Calculated properties

compound; system; functional; remark; result
the reaction Ru(tmm)(CO)3* → Ru(CH2C(CH)CH2)(CO)3* + H* on Ru(0001) precovered with 10.1 O per nm²; 1.59 nm² cell, tmm: trimethylenemethane; RPBE//rev-vdW-DF2; the reactant is unbound in this method, so this means little; activation barrier from the adsorbed reactant 1.17 eV
CH3C(C)NH* → CH3CNH* + C* on Rh(111); -; rev-vdW-DF2; this method missed its lab check; activation barrier from the adsorbed reactant 0.76 eV
surface reaction SiO(ads) → O(ads) + Si(ads) on Al-terminated RuAl(100); -; RPBE//rev-vdW-DF2; -; "activation barrier from the adsorbed reactant 1.00 eV; energy of the transition state relative to the gas-phase reactant -1.09 eV"
CH3OH* → CH3* + OH* on W(110); -; RPBE//rev-vdW-DF2; a structure isn't fully relaxed; "activation barrier from the adsorbed reactant 1.14 eV; energy of the transition state relative to the gas-phase reactant 0.81 eV"
the reaction H2O* → OH* + H* on Cu(111); -; rev-vdW-DF2; this method missed its lab check; "activation barrier from the adsorbed reactant 1.24 eV; energy of the transition state relative to the gas-phase reactant 0.93 eV"
the reaction Co(tmeda)* → Co* + tmeda* on Si-terminated CoSi2(111) precovered with 16.1 Si per nm²; 1.12 nm² cell, tmeda: tetramethylethylenediamine; r²SCAN+rVV10//rev-vdW-DF2; the same calculation in rev-vdW-DF2 missed its lab check on clean surfaces' barriers; "activation barrier from the adsorbed reactant 1.40 eV; reverse activation barrier from the separately adsorbed products 0.76 eV; energy of the transition state less that on the clean surface, both relative to the gas 1.59 eV"
the reaction AlH2* → AlH* + H* on Al/Ir-terminated IrAl(110); -; optB88-vdW//rev-vdW-DF2; "the same calculation in rev-vdW-DF2 missed its lab check; a bond is so stretched that an adsorbate may be little more than its pieces"; activation barrier from the adsorbed reactant 0.18 eV
the reaction Mo(cyclo[C(CH2CH2)CHCHCHCH])(EtCp)* → Mo(EtCp)* + cyclo[C(CH2CH2)CHCHCHCH]* on Mo(110); -; rev-vdW-DF2; this method missed its lab check; activation barrier from the adsorbed reactant 0.62 eV
reaction (EtCp)* → cyclo[C(CHCH3)CHCHCHCH]* + H* on Ni/Si-terminated NiSi(111); -; r²SCAN+rVV10//rev-vdW-DF2; "the same calculation in rev-vdW-DF2 missed its lab check; the barrier may be too low, as DFT didn't follow the whole path"; activation barrier from the adsorbed reactant 1.44 eV
*Ir(CH2CHCH) → *Ir + *CH2CHCH on Ir(111); -; rev-vdW-DF2; "this method missed its lab check; the saddle has no imaginary mode on a rigid slab"; activation barrier from the adsorbed reactant 0.84 eV
the reaction Ti(NH3)Cl2* → Ti(NH3)Cl* + Cl* on N/Ti-terminated TiN(100); -; RPBE//rev-vdW-DF2; the top lies below the separated reactants or products; activation barrier from the adsorbed reactant 0.94 eV
Co–CH3N(CH2)CH2CH2N(CH3)CH3 bond cleavage, Co(CH3N(CH2)CH2CH2N(CH3)CH3)* → Co* + CH3N(CH2)CH2CH2N(CH3)CH3*, on Co/Si-terminated CoSi (100); -; rev-vdW-DF2; "this method missed its lab check; DFT didn't follow the whole path"; activation barrier from the adsorbed reactant 2.07 eV
bond scission in adsorbed SiH3OC(CH3)(CHC(CH3)(O)) yielding the adsorbates SiH2OC(CH3)(CHC(CH3)(O)) and H on the Si-terminated (011) facet of PtSi (cell edges b < a < c); -; RPBE//rev-vdW-DF2; a lower, chelated state may have been missed; activation barrier from the adsorbed reactant 0.42 eV
HCHO(ads) → HCO(ads) + H(ads) on HfN(100) with mixed Hf/N termination; -; optB88-vdW//rev-vdW-DF2; "the same calculation in rev-vdW-DF2 missed its lab check; the program warned about an electronic state"; "activation barrier from the adsorbed reactant 1.06 eV; energy of the transition state relative to the gas-phase reactant -1.49 eV"
Ta(NH2)Br5_ads → Ta(HBr)(NH)Br4_ads on TaN(10-11) (ε phase, N surface termination); -; rev-vdW-DF2; "this method missed its lab check; the barrier may be far too high, as the path may not begin at the reactant's lowest pose"; activation barrier from the adsorbed reactant 2.04 eV
the reaction CH3C(CH3)N* → CH3C(CH2)N* + H* on Al/Ni-terminated NiAl(110); -; rev-vdW-DF2; this method missed its lab check; activation barrier from the adsorbed reactant 1.03 eV
dissociation of adsorbed SiCl3F into SiCl2F* and Cl* on Si-terminated TaSi2(10-12); -; optB88-vdW//rev-vdW-DF2; the same calculation in rev-vdW-DF2 missed its lab check; "activation barrier from the adsorbed reactant 0.62 eV; energy of the transition state relative to the gas-phase reactant 0.12 eV"
dissociation of adsorbed SiHF3 into SiHF2* and F* on Si-terminated NiSi2(111); -; rev-vdW-DF2; this method missed its lab check; "activation barrier from the adsorbed reactant 1.07 eV; energy of the transition state relative to the gas-phase reactant 0.87 eV"
dissociation of adsorbed PF2 into PF* and F* on Si-terminated Mo3Si(110); -; RPBE//rev-vdW-DF2; -; activation barrier from the adsorbed reactant 0.33 eV
transfer of one hydrogen atom from adsorbed MoO2(NH)Br to the Mo/N-terminated β-Mo2N(001) surface to leave adsorbed MoO2NBr; -; RPBE//rev-vdW-DF2; the program warned about an electronic state; activation barrier from the adsorbed reactant 1.61 eV
surface reaction Ir(CH2CHCH2)3* → Ir(CH2CHCH2)2(CH2CCH2)* + H* on the Si-terminated IrSi(011) surface (axes b < a < c); -; optB88-vdW//rev-vdW-DF2; the same calculation in rev-vdW-DF2 missed its lab check; "activation barrier from the adsorbed reactant 1.42 eV; energy of the transition state relative to the gas-phase reactant -0.98 eV"
reaction Cu(dmap)2* → Cu(CH3N(CH3)CH2C(CH3)O)(dmap)* + H* on Al-terminated θ-CuAl2(001) precovered with 3.8 CH3 per nm²; 1.83 nm² cell, dmap: 1-dimethylamino-2-propoxide; RPBE//rev-vdW-DF2; "the surface itself rearranges; the layer rearranges into a higher form than its reference, and a lower one may exist; the barrier may be too high, as the path starts above the reactants' lowest state; the search may have missed a lower arrangement of the layer"; activation barrier from the adsorbed reactant 1.62 eV
Al(CH3CH(CH2)CH3)Br_ads → Al(CH3CH(CH2)CH3)_ads + Br_ads on Al3Ta(110) (Al termination); -; r²SCAN+rVV10//rev-vdW-DF2; the same calculation in rev-vdW-DF2 missed its lab check; activation barrier from the adsorbed reactant 0.46 eV
TiSi2(131) surface step SiH2N(CH3)2(ad) → SiHN(CH3)2(ad) + H(ad) (Strukturbericht C54, Si/Ti-terminated, cell edges a < b < c); -; RPBE//rev-vdW-DF2; -; activation barrier from the adsorbed reactant 0.83 eV